Task: estimate the scalar-relativistic r2SCAN result for an isolated neutral La–W atom pair (lowest-energy spin-unrestricted solution found).
Answer: number of unpaired electrons (n_α − n_β) at r = 0.9 Å 1, number of unpaired electrons (n_α − n_β) at r = 1 Å 1, number of unpaired electrons (n_α − n_β) at r = 1.1 Å 1, number of unpaired electrons (n_α − n_β) at r = 1.2 Å 1, number of unpaired electrons (n_α − n_β) at r = 1.3 Å 1 and number of unpaired electrons (n_α − n_β) at r = 1.4 Å 1

Task: estimate the transition-state theory on r2SCAN+rVV10 result for benzenethiol adsorbed on amorphous SiO2 surface bearing 4.1 OH groups per nm² (A = 1.45 nm² per cell) (remark: not checked against measurements; one patch of a glass that a learned potential made; the slab has a lower form).
Answer: Arrhenius activation energy for molecular desorption (250 °C) 0.83 eV, log10 of the pre-exponential for desorption of the adsorbed molecule without reaction, in s⁻¹, at 250 °C 17.4, lg(k_des/s⁻¹), molecular desorption, T = 150 °C 7.6, lg(k_des/s⁻¹), molecular desorption, T = 250 °C 9.5, lg(k_des/s⁻¹), molecular desorption, T = 350 °C 10.7 and lg(k_des/s⁻¹), molecular desorption, T = 450 °C 11.6

Task: estimate the LC-ωPBE-D3(BJ)/SMD//B3LYP-D4 with no outer waters result for the aqueous conversion of [Ce(C2H5O7P2)(OH)(H2O)5]⁻ (square antiprismatic, doublet, ligand bound by 2 phosphoryl O, protonated at alcohol O and phosphoryl O) to [Ce(C2H5O7P2)(OH)(H2O)4]⁻ (capped octahedral, doublet, ligand bound by 2 phosphoryl O, protonated at alcohol O and phosphoryl O) (balanced by liquid water; ligand, in any protonation state: 1-hydroxyethane-1,1-diphosphonate) (remark: not checked against measurements).
Answer: ΔG°(25 °C) 0.2 kJ/mol

Q: What does rev-vdW-DF2//r2SCAN+rVV10 give for the reaction O-H* + MoO2Cl2 → O-MoO2Cl* + HCl at a full inhibitor layer of butanal (bound by butanal + H* → C4H9O*; 3.0 per nm²) on hydroxylated monoclinic ZrO2(-111) facet bearing 4.5 bridging OH groups per square nanometer (A = 1.33 nm² per cell) (remark: not checked against measurements; other bonds change too)?
A: The E(separated products) − E(separated reactants) is -0.66 eV.

Q: What does r2SCAN give for an O atom (bonded to 3 In at 2.06 to 2.18 Å) in low-density amorphous structure of InGaZnO4 at 4.75 grams per cubic centimetre (pristine structure from quench run 6) (remark: such values missed their lab check; a learned potential made the glass)?
A: The ¹⁷O C_Q is 2.95 MHz and the electric field gradient asymmetry parameter is 0.71.

Task: estimate the r2SCAN+rVV10 result for a surface Ru atom (bonded to H, 6 Al and 4 Ru, and to C of the adsorbate; 0.1 Å above the adsorbate-free surface's top heavy atom; one of 2 alike) beside intact adsorbed MgCp2 on bare RuAl(110) (coverage 1.00 per nm²) (remark: partly dissociated, with a bond stretched by over 18%; at best metastable, as a reacted form is lower).
Answer: d_Ru-H 1.87 Å, smallest bond length d(Ru–Al) 2.56 Å, largest bond length d(Ru–Al) 2.67 Å, shortest Ru–Ru bond length 2.75 Å, maximum bond distance r_max(Ru–Ru) 3.22 Å and length of the Ru-C bond to the adsorbed species 2.44 Å

Task: estimate the optB88-vdW//rev-vdW-DF2 result for Ru(hfac) adsorbed on Ru(0001) (hfac: hexafluoroacetylacetonate) (remark: the same calculation in rev-vdW-DF2 missed its lab check).
Answer: formation energy referenced to solid Ru and gas-phase H2O, CH4, HF and H2 8.75 eV

Task: estimate the r2SCAN+rVV10 result for polar orthorhombic (Pca21) Hf0.5Zr0.5O2 with La on 3.12% of the cation sites, Al on 3.12% of the cation sites and compensating vacancies on 1.56% of the O sites (stress-free, one quasi-random Hf15Zr15LaAlO63 cell, uniform polarization reversal through the tetragonal structure) (remark: the tetragonal structure is distorted).
Answer: average displacement of the anions with respect to the cations 0.516 Å and effective anion charge averaged over the switching path -1.96 e